Computed values

According to HSE06, interstitial O in a stack of monoclinic HfO2(001) between TaC(001) electrodes (7.9 Å from the electrode's outer plane at interface 1, in the monoclinic HfO2, 7.5×10¹³ per cm²) (remark: one site in one model; the defect moves or rebonds away from this site; includes a wider rearrangement of the stack; a lone defect's would differ; only one void was searched; not checked against measurements) has a ΔEf at the gate-electrode Fermi level, O2 molecules as reference of -4.27 eV.
At the r2SCAN level, Cl on O's site in a stack of amorphous Al2O3 between Mo(110) electrodes with 6.2 more O per nm² (8.7 Å from the electrode's outer plane at interface 1, in the amorphous Al2O3, at a site bonded to 3 Al, 8.9×10¹³ per cm²) (remark: one site in one model; includes a wider rearrangement of the stack; a lone defect's would differ; not checked against measurements) shows a defect formation energy at the electrode Fermi level, referenced to Cl2 and O2 molecules of 4.37 eV.
At the HSE06 level, Mg on Hf's site in a stack of orthorhombic Hf0.5Zr0.5O2 between TiN(111) electrodes with 5.6 more O per nm² (3.0 Å from the electrode's outer plane at interface 1, at a site bonded to 7 O, 6.3×10¹³ per cm²) (remark: one site in one model; run without spin; a hybrid's energy for a metal is a doubtful reference; not checked against measurements) shows a formation energy at the electrode's Fermi level (against hcp Mg and hcp Hf) of -0.50 eV.
According to r2SCAN, an O vacancy in a stack of amorphous HfO2 and amorphous SiO2 between TiN(001) electrodes with 1.7 more O per nm² (2.0 Å from the outermost electrode plane at interface 2 (with a-SiO2), site bonded to 1 Si and 1 Ti, 8.6×10¹³ cm⁻²) (remark: one site in one model; not checked against measurements) has a ΔEf at the gate-electrode Fermi level, O2 molecules as reference of 5.69 eV, a reaction energy for O scavenging from this site by the electrode, interstitial incorporation in its interior (negative = exothermic) of 7.22 eV, an O scavenging energy, site to pre-existing electrode N vacancy (negative if favorable) of 1.11 eV and a reaction energy for moving this site's oxygen atom to the nearer interface (negative = exothermic) of 3.14 eV.
According to LAK, O interstitial in an electrode/dielectric/electrode stack of amorphous HfO2 between TaN(001) (1.9 angstrom from the electrode's outer atomic plane at interface no. 2, 8.0×10¹³ per square centimetre) (remark: one site in one model; includes a wider rearrangement of the stack; not checked against measurements) has a ΔEf at the gate-electrode Fermi level, O2 molecules as reference of -3.71 eV.
According to r2SCAN, Ru on Hf's site in a stack of amorphous HfO2 between Ru(0001) electrodes (mixed O/Ru site (5 O, 3 Ru), 2.1 Å from the electrode's outermost plane at interface 1, 10.5×10¹³ cm⁻²) (remark: one site in one model; includes another atom's leaving its site; includes a wider rearrangement of the stack; not checked against measurements) has a formation energy at the electrode's Fermi level (against hcp Ru and hcp Hf) of 6.35 eV.
At the HSE06 level, interstitial H in a stack of amorphous Al2O3 between W(110) electrodes with 6.2 more O per nm² (8.6 Å from the electrode's outer plane at interface 1, in the amorphous Al2O3, 8.8×10¹³ per cm²) (remark: one site in one model; a lone defect's would differ; only one void was searched; not checked against measurements) shows a ΔEf at the gate-electrode Fermi level, H2 molecules as reference of -0.63 eV.
At the HSE06 level, an O vacancy in a stack of amorphous SiO2 between Ru(0001) electrodes with 1.1 more O per nm² (3.8 Å from the electrode's outer plane at interface 1, in the amorphous SiO2, at a site bonded to 2 Si, 10.5×10¹³ per cm²) (remark: one site in one model; run without spin; not checked against measurements) shows a ΔEf at the gate-electrode Fermi level, O2 molecules as reference of 5.63 eV, a reaction energy for O scavenging from this site by the electrode, interstitial incorporation in its interior (negative = exothermic) of 6.79 eV and a reaction energy for moving this site's oxygen atom to the nearer interface (negative = exothermic) of 2.49 eV.